DFT results

an O vacancy with 2 N in place of 2 O beside it near the interface of amorphous Al2O3 on amorphous InGa3Zn2O8, 0.3 Å into the amorphous InGa3Zn2O8 from interface 1 by HSE06 (remark: one site in one model; shallow levels aren't counted; involves a charge at which two N have bonded as N2 or its anion; the defect moves or rebonds away from this site; includes a wider rearrangement of the stack) -> stable charge state at the VBM of amorphous InGa3Zn2O8 6 e